Simulation summary

We ran r2SCAN, quasi-harmonic to first order on AlKTe<sub>2</sub> (No. 140) and found that its average linear CTE at 300 K (r2SCAN) is 26.4 ×10⁻⁶ K⁻¹, its r2SCAN-calculated mean Grüneisen constant at 300 K is 1.32 and its constant-volume thermal pressure coefficient at 300 K from the r2SCAN functional is 1.58 MPa/K.
We ran r²SCAN on RhFe<sub>4</sub>Si (No. 123) and found that its average volume per atom is 11.9 Å³ per atom.
We ran r2SCANh on ordered Mg<sub>0.6</sub>Hg<sub>0.4</sub>Se (No. 119) and found that its total magnetic moment per atom is 0.00 μ_B/atom.
We ran r²SCAN on PdPrGeSi (No. 63) (remark: 4f moments left out) and found that its total magnetic moment per atom is 0.00 μ_B/atom.
We ran PBEsol, with HSE06's band energies on CaAs2O6 (P-31m) and found that its weighted electron mobility μ(m*<sub>DOS</sub>/m<sub>e</sub>)^(3/2) is 28 cm²/Vs and its electron mobility along the c axis is 60 cm²/Vs.
We ran r²SCAN on chi-Fe<sub>5</sub>C<sub>2</sub> (310) and found that its electron work function is 4.33 eV.
When SnIr<sub>2</sub>Sr<sub>2</sub> (No. 71) (element: Sn) is calculated with r2SCAN+rVV10, the range of ¹¹⁹Sn Mössbauer isomer shifts across sites is 0.00 mm/s and the peak separation of the ¹¹⁹Sn quadrupole doublet is 1.39 mm/s.
We ran r²SCAN on Ga<sub>5</sub>RhTi<sub>6</sub> (No. 123) (remark: the magnetic order is undecided) and found that its total magnetic moment per atom is 0.06 μ_B/atom.
When Al5As3Se3 (Cm) (carriers: both) is calculated with a model fitted to full electron-phonon transport (PBEsol, on bands fitted to HSE06's, with spin-orbit coupling) (remark: not converged), the maximum p-type power factor (direction-averaged, from a model fitted to full matrix elements) is 3.6 μW/(cm K²).
When TiMg<sub>4</sub>N<sub>4</sub> (No. 2) is calculated with HSE06, the computed energy gap is 2.78 eV.
When Co<sub>2</sub>K<sub>6</sub>O<sub>7</sub> (No. 14) is calculated with r2SCAN+U, the average volume per atom is 18.1 Å³ per atom.
When RhBiTe (No. 198) is calculated with strained cells' stresses (r2SCAN+rVV10), the longitudinal elastic constant supplied to AMSET is 190 GPa.
We ran HSE06+D3 on Ag<sub>2</sub>GeTe<sub>3</sub> (No. 36) and found that its total magnetic moment per atom is 0.00 μ_B/atom.
When SrGe<sub>2</sub>O<sub>5</sub> (No. 55) is calculated with HSE06, the total magnetic moment per atom is 0.00 μ_B/atom.
We ran r²SCAN on Ag<sub>2</sub>SO<sub>3</sub> (silver sulfite) (No. 14) and found that its bulk elastic modulus is 53 GPa.
When RbSH (rubidium hydrosulfide) (No. 11) is calculated with r2SCAN+rVV10, the rigidity modulus is 6 GPa and the modulus of elasticity is 16 GPa.
When Cd2V2O7 (C2/m) is calculated with HSE06 (remark: without LO-TO splitting), the highest optical phonon frequency at Γ is 957 cm-1.
We ran r²SCAN on the (001) surface of LiHf2N3 (Cmcm) and found that its E<sub>vac</sub> − E<sub>VBM</sub> is 4.73 eV.
We ran an optimally tuned hybrid (PBE-based) on SnOHBr (No. 12) and found that its tuned fraction of short-range exact exchange is 37.1 % and its Wannier spread Ω of the orbital used for tuning is 1.90 Å².
When V<sub>2</sub>P (divanadium phosphide) (No. 62) is calculated with r²SCAN, the rigidity modulus is 116 GPa and the modulus of elasticity is 295 GPa.
We ran r²SCAN on AuYS<sub>2</sub> (10-11) (No. 194) and found that its surface energy is 0.63 J/m2.
We ran G0W0 from r2SCAN on CaVO2 (R-3m) (start: r²SCAN) and found that its E<sub>g</sub> (G0W0/r2SCAN) is 2.87 eV, its minimum direct quasiparticle gap within a single spin channel (G_0W_0, r²SCAN starting point) is 2.91 eV, its exchange splitting of the conduction band minimum from G0W0 on top of r2SCAN is 0.00 eV and its valence band edge spin splitting (G0W0 on r2SCAN) is 0.00 eV.
We ran r²SCAN on Ti<sub>2</sub>HfN<sub>3</sub> (No. 71) and found that its lowest principal plasma energy is 6.13 eV, its E<sub>p</sub>,mid/E<sub>p</sub>,max of the three principal plasma energies is 0.88, its solar absorptance α<sub>s</sub> (flat surface) is 24 %, its daylight transmittance at a film thickness of 10 nm is 69 %, its −ε<sub>1</sub>/ε<sub>2</sub> at 633 nm is 3.46 and its optical reflectance for 633 nm light is 85 %.
We ran phonons alone in r2SCAN, at 300 K on Ti3ON (R3c) and found that its electron MFP at 300 K from r²SCAN is 2.3 nm.
When GaZnCuSe<sub>3</sub> (No. 20) is calculated with r2SCAN+rVV10, the bulk elastic modulus is 71 GPa.
We ran r2SCAN, from the elastic constants on AlScCO (No. 186) and found that its longitudinal elastic wave velocity of the polycrystalline aggregate is 9.97 km s⁻¹, its polycrystalline shear wave velocity v<sub>s</sub> is 5.98 km s⁻¹ and its Debye temperature (T<sub>D</sub>) derived from the elastic tensor is 870 K.
We ran r²SCAN on MgCu<sub>2</sub>GeSeS<sub>3</sub> (No. 8) and found that its formation energy per atom is -0.69 eV per atom.
We ran r2SCAN+rVV10 on 3R beta-copper(I) thiocyanate (No. 160) and found that its formation energy per atom is 0.14 eV per atom.
We ran r2SCAN+rVV10 on ordered CsTe<sub>0.5</sub>Se<sub>1.5</sub> (10-2) (No. 14) and found that its surface energy is 0.22 J/m2.
We ran r²SCAN on Hf<sub>3</sub>MgN<sub>4</sub> (No. 221) and found that its ρ(300 K) is 16.2 μΩ-cm.
When Sc2ZrN3 (Immm) is calculated with r²SCAN, the r2SCAN square-wire resistivity ρ (w = 8 nm, T = 300 K, any SOC correction included) is 22.3 μΩ-cm, the electron Drude lifetime τ<sub>D</sub> at T = 300 K from r2SCAN, with spin–orbit correction if any is 13.8 fs, the phonon-limited electrical resistivity at 77 K from the Ziman formula is 0.42 μΩ-cm, the Drude plasma frequency from r2SCAN, SOC-corrected where applicable is 5.62 eV, the d ln ρ<sub>e</sub>-ph/dT at T = 300 K (r2SCAN, SOC-corrected where applicable) is 0.514 % per K and the r2SCAN electrical resistivity anisotropy ratio (max/min, including any SOC correction) is 1.13.
We ran r²SCAN on olivine-type magnesium thioaluminate and found that its TDDFT reflectance at 58.4 nm is 10.8 %, its TDDFT reflectance at 30.4 nm is 0.22 %, its absorption length at 58.4 nm (TDDFT) is 22.0 nm and its absorption length at 30.4 nm (TDDFT) is 376.6 nm.